| compound | symmetry | functional | remark | result |
|---|---|---|---|---|
| AlY₂Si₂ | Immm | DFT (PBEsol) | - | electron-phonon resistivity at 300 K 25.3 uOhm cm |
| GaAg₂BS₄ | I4̄ | DFT (PBEsol) | without LO-TO splitting | highest-frequency Γ mode without LO–TO splitting 612 cm-1 |